DFT results

1. Cu2HgGeTeS2Se (Cm, monoclinic): r2SCAN meta-GGA mean atomic volume 22.8 Å3/atom
2. MgSnO3 (Pnma): SevenNet-l3i5 (machine-learned potential) mean atomic volume 11.4 Å3/atom
3. MgTl2SeSTe2 (P1, triclinic): HLE17 calculated band gap 0.72 eV
4. ordered Ta1.5Nb2.5Pt (Amm2, orthorhombic): PET-MAD-S 1.6 (machine-learned potential) mean atomic volume 17.5 Å3/atom
5. RuSeF (P3m1, trigonal): rVV10 elastic constant C12 41.58 GPa, elastic constant C13 35.18 GPa, elastic constant C33 61.81 GPa, elastic constant C44 18.86 GPa, largest local spin magnetic moment μ_spin 0.918 Bohr magnetons, isotropic Poisson ratio (VRH) 0.324
6. ferroelectric LiNbO3 (R3c): rMS-RPBEl calculated band gap 3.88 eV [observed: band gap = 4.0 eV (trigonal)]
7. VNbWC3 (I4mm, tetragonal), +1.5% uniaxial strain along [100], other dimensions held: r2SCAN meta-GGA mean nearest-neighbour distance 2.100 angstrom, shortest Nb–neighbor distance in the first coordination shell 2.105 angstrom, longest Nb bond length in the first coordination shell 2.312 angstrom
8. BeHgGeTe4 (I-4, tetragonal): v2-sregTM hole effective mass (harmonic mean over directions) 0.185 m_0